Computed values

We ran PBEsol on HSE06 geometries on a vacancy of O next to a vacancy of Zn in wurtzite ZnO (P63mc) (charge +2, spin 1, about Cs symmetry, nucleus: Zn with 4 O at 1.94 to 2.01 Å, 2.01 Å from the atom with the most spin, mean of 2 alike, the lower in isotropic coupling's size of 2 such) (remark: the isotropic part lacks core polarization) and found that its ⁶⁷Zn isotropic hyperfine interaction A_iso is -7.89 MHz and its ⁶⁷Zn anisotropic hyperfine constant b (A∥ = a + 2b) is -0.99 MHz.
We ran PBEsol on HSE06 geometries on a defect pair of a F interstitial defect and a Mg-for-Zn substitution in InGaZnO4 (#10) (Ga and Zn ordered in rows, charge 0, spin 1/2, about C1 symmetry, nucleus: Zn with 5 O at 1.96 to 2.08 Å, 2.08 Å from the atom with the most spin) (remark: a lower, rearranged state exists; the isotropic part lacks core polarization) and found that its ⁶⁷Zn isotropic hyperfine interaction A_iso is -16.8 MHz and its ⁶⁷Zn anisotropic hyperfine constant b (A∥ = a + 2b) is 2.43 MHz.
We ran DD-PBE0 on HSE06 geometries on a defect pair of Zn at a substitutional site and Sb at a substitutional site in Si (charge 0, spin 1/2, about Cs symmetry, nucleus: Zn with 3 Si at 2.32 to 2.40 Å and 1 Sb at 2.57 Å, part of the defect, 2.39 Å from the atom with the most spin) (remark: probably depends on the cell's size; the isotropic part lacks core polarization) and found that its ⁶⁷Zn isotropic hyperfine interaction A_iso is -13.6 MHz and its ⁶⁷Zn anisotropic hyperfine constant b (A∥ = a + 2b) is 9.03 MHz.